DFT results

amorphous phase of Hf2Si2O5N2, one triplet O2 molecule, at one cell's bottleneck, in a ring of 6 Si, 4 N and 2 O atoms, centred 2.14 Å from the nearest atom of the undisturbed glass, closest contact O to O 2.30 Å
functional: transition-state theory on r2SCAN+rVV10
remark: not checked against measurements; a learned potential made the glass; the search can miss sites where the gas takes an electron or reacts; for the intact gas, which may also react with the glass; uncertain by an order of magnitude or more; a real film may be far more permeable
log10 P at 25 °C for that cell (dilute-gas permeability P in mol/(m·s·Pa)): -47.0
log10 P at 200 °C for that cell (dilute-gas permeability P in mol/(m·s·Pa)): -35.4
log10 P at 400 °C for that cell (dilute-gas permeability P in mol/(m·s·Pa)): -29.5
log10 P at 900 °C for that cell (dilute-gas permeability P in mol/(m·s·Pa)): -23.4

amorphous phase of GeO2, one He atom, at one cell's bottleneck, in a ring of 7 Ge and 7 O atoms, centred 2.27 Å from the nearest atom of the undisturbed glass, closest contact He to O 2.55 Å
functional: transition-state theory on r2SCAN+rVV10
remark: not checked against measurements; a learned potential made the glass; uncertain by an order of magnitude or more; a real film may be far more permeable
log10 P at 25 °C for that cell (dilute-gas permeability P in mol/(m·s·Pa)): -15.3
log10 P at 200 °C for that cell (dilute-gas permeability P in mol/(m·s·Pa)): -14.4
log10 P at 400 °C for that cell (dilute-gas permeability P in mol/(m·s·Pa)): -13.9